Relaxed structures from a DFT study of the etch step *Ti + *OH + HCl(g) → *Ti-Cl + H2O(g) (HCl turning OH into H2O; once the site has reacted with 1 HCl) on bare rutile TiO2(110)

They can include metastable forms and reference structures, such as a clean host or a free molecule. Learned potentials proposed many of the starting structures, and made any amorphous part.

A slab (Cl2H12O77Ti36), relaxed in r2SCAN+rVV10 with the first 54 atoms held:
127
Lattice="10.9719 0 0 3.3121 10.4601 0 0 0 25" pbc="T T F"
H 0.693 0.504 6
H 3.074 2.247 6
H 5.455 3.991 6
H 7.835 5.734 6
H 10.216 7.477 6
H 12.597 9.221 6
H 6.201 1.511 6.433
O 2.484 1.582 6.391
O 4.865 3.325 6.391
H 8.581 3.255 6.433
H 10.962 4.998 6.433
O 7.245 5.068 6.391
H 2.371 6.741 6.433
O 9.626 6.812 6.391
H 4.751 8.485 6.433
O 12.007 8.555 6.391
H 7.132 10.228 6.433
O 3.415 10.299 6.391
O 6.676 0.872 7.001
O 9.057 2.615 7.001
O 11.438 4.358 7.001
O 2.846 6.102 7.001
O 5.227 7.845 7.001
O 7.608 9.588 7.001
Ti 0 0 8.27
Ti 5.486 0 8.27
O 9.032 0.152 8.27
O 4.321 1.591 8.27
Ti 2.381 1.743 8.27
Ti 7.867 1.743 8.27
O 11.413 1.895 8.27
O 6.701 3.335 8.27
Ti 4.761 3.487 8.27
Ti 10.247 3.487 8.27
O 2.821 3.639 8.27
O 9.082 5.078 8.27
Ti 1.656 5.23 8.27
Ti 7.142 5.23 8.27
O 5.202 5.382 8.27
O 11.463 6.821 8.27
Ti 4.037 6.973 8.27
Ti 9.523 6.973 8.27
O 7.583 7.125 8.27
O 2.871 8.565 8.27
Ti 6.417 8.717 8.27
Ti 11.903 8.717 8.27
O 9.963 8.869 8.27
O 5.252 10.308 8.27
O 6.676 0.872 9.538
O 9.057 2.615 9.538
O 11.438 4.358 9.538
O 2.846 6.102 9.538
O 5.227 7.845 9.538
O 7.608 9.588 9.538
O 2.409 1.7 10.312
O 4.801 3.437 10.299
O 7.176 5.207 10.302
O 9.54 6.961 10.328
O 11.907 8.709 10.311
O 3.33 10.438 10.305
Ti 9.031 2.638 11.433
Ti 5.975 4.392 11.417
Ti 13.087 9.553 11.447
O 8.627 0.711 11.53
Ti 1.169 0.88 11.512
O 11.015 2.434 11.481
Ti 3.556 2.622 11.48
O 2.469 4.181 11.484
O 4.815 5.913 11.524
O 11.905 6.273 11.539
Ti 6.685 0.812 11.595
O 4.759 1.017 11.589
O 7.149 2.758 11.588
O 9.494 4.483 11.567
Ti 8.393 6.164 11.595
O 7.186 7.669 11.56
Ti 10.715 7.753 11.584
O 3.292 8 11.567
O 9.58 9.433 11.562
O 5.674 9.739 11.602
Ti 11.456 4.335 11.712
Ti 2.871 6.088 11.669
Ti 5.238 7.852 11.682
Ti 7.612 9.59 11.718
O 7.141 5.182 12.843
O 10.944 0.041 12.867
O 2.338 1.769 12.859
O 4.772 3.445 12.855
O 9.529 6.949 12.874
O 11.915 8.742 12.855
O 11.658 4.407 13.451
O 2.88 6.064 13.516
O 5.238 7.75 13.518
O 6.678 0.812 13.592
O 7.657 9.543 13.559
Cl 9.402 2.585 13.832
Ti 4.753 3.403 14.642
Ti 7.087 5.185 14.628
Ti 10.917 0.062 14.691
Ti 2.333 1.686 14.692
Ti 11.943 8.626 14.656
O 5.245 10.212 14.792
O 11.461 6.824 14.868
O 7.554 7.006 14.918
O 4.264 1.549 15.02
Ti 7.608 1.501 14.962
O 6.68 3.27 14.985
O 2.859 3.554 14.985
Ti 1.626 5.13 14.955
O 5.223 5.254 14.978
Ti 3.965 6.906 15.005
O 2.852 8.586 14.957
Ti 6.292 8.626 14.993
O 10.013 8.832 15.032
O 9.009 0.06 15.123
O 8.984 4.996 15.068
Ti 9.473 7.057 15.118
Ti 8.637 10.338 15.092
O 0.623 1.659 15.328
O 2.816 6.046 16.053
O 5.181 7.762 16.088
O 7.541 9.443 16.135
O 6.573 0.783 16.178
O 11.483 4.433 16.284
Ti 9.809 4.752 16.671
O 9.664 6.552 16.876
Cl 8.644 3.097 17.68
